DFT results

When C on Si's site near the interface of SiO2 on Si3N4 (1.8 Å into the amorphous SiO2 from interface 2, at a site bonded to 1 N + 3 O) is calculated with TASK (remark: one site in one model; one charge is only metastable; includes a wider rearrangement of the stack; its depth differs with its charge; the same calculation in HSE06 missed its lab check), the 0/-1 trap level above the valence band edge of amorphous Si3N4 is 5.80 eV.